Calculations on Nb5Sn intermetallic (Cmmm) with r²SCAN yield an interband ε_2 at 0.5 eV of 80, an interband ε_2 at 0.75 eV of 62, an interband ε_2 at 1 eV of 48, an interband ε_2 at 1.25 eV of 40, an interband ε_2 at 1.5 eV of 37 and an interband ε_2 at 2 eV of 25. Calculations on lanthanum platinum aluminum germanide (LaPtAl2Ge) (I4mm) with r²SCAN yield an interband ε_2 at 3 eV of 15 and an interband ε_2 at 5 eV of 8.5. Calculations on LaRhAl11 (C2/m) with r²SCAN yield an interband ε_2 at 0.5 eV of 141, an interband ε_2 at 0.75 eV of 99, an interband ε_2 at 1 eV of 70, an interband ε_2 at 1.25 eV of 58, an interband ε_2 at 1.5 eV of 45 and an interband ε_2 at 2 eV of 28. With r²SCAN, we obtain for Rh4Sn5 intermetallic (Fmmm) an interband ε_2 at 0.5 eV of 55, an interband ε_2 at 0.75 eV of 39, an interband ε_2 at 1 eV of 31, an interband ε_2 at 1.25 eV of 26, an interband ε_2 at 1.5 eV of 29 and an interband ε_2 at 2 eV of 21. Calculations on KNpB12 (Fm-3m) with r²SCAN yield an interband ε_2 at 3 eV of 7.7 and an interband ε_2 at 5 eV of 8.1. Calculations on ordered Sr0.5Ca0.5Ir (Amm2) with r²SCAN yield an interband ε_2 at 0.5 eV of 22, an interband ε_2 at 0.75 eV of 14, an interband ε_2 at 1 eV of 11, an interband ε_2 at 1.25 eV of 8.9, an interband ε_2 at 1.5 eV of 9.2 and an interband ε_2 at 2 eV of 10. With r²SCAN, we obtain for Ir2ZnAl8 intermetallic (C2/m) an interband ε_2 at 3 eV of 23 and an interband ε_2 at 5 eV of 9.6. Calculations on Sc3Cu2Ga7 intermetallic (R-3m) with r²SCAN yield an interband ε_2 at 3 eV of 22 and an interband ε_2 at 5 eV of 8.8. Calculations on RhPd2Cu intermetallic (R3m) with r²SCAN yield an interband ε_2 at 3 eV of 12 and an interband ε_2 at 5 eV of 5.4. With r²SCAN, we obtain for yttrium platinum aluminum germanide (Y2PtAl6Ge4) (R-3m) an interband ε_2 at 0.5 eV of 12, an interband ε_2 at 0.75 eV of 13, an interband ε_2 at 1 eV of 19, an interband ε_2 at 1.25 eV of 15, an interband ε_2 at 1.5 eV of 15 and an interband ε_2 at 2 eV of 26. Calculations on TaPt2Zn2 intermetallic (Cmmm) with r²SCAN yield an interband ε_2 at 0.5 eV of 22, an interband ε_2 at 0.75 eV of 31, an interband ε_2 at 1 eV of 32, an interband ε_2 at 1.25 eV of 24, an interband ε_2 at 1.5 eV of 24 and an interband ε_2 at 2 eV of 23. With r²SCAN, we obtain for Pd3Cu2Ag3 intermetallic (Immm) an interband ε_2 at 3 eV of 9.5 and an interband ε_2 at 5 eV of 4.8.